Computed values

α-quartz SiO2(0001) with 9.7 geminal silanols per nm², C atom (bonded to H, O and 2 C) of intact adsorbed AlMe2(OiPr), coverage 0.70 per nm² by r²SCAN ΔSCF on r²SCAN+rVV10 geometries (remark: not checked against measurements) => C 1s binding energy shift relative to C bonded to H, O and 2 C in gas-phase AlMe2(OiPr) -0.33 eV, initial-state part of the C 1s shift (relative to C bonded to H, O and 2 C in gaseous AlMe2(OiPr)) 0.32 eV, final-state (screening) part of the C 1s shift (relative to C bonded to H, O and 2 C in gaseous AlMe2(OiPr)) -0.65 eV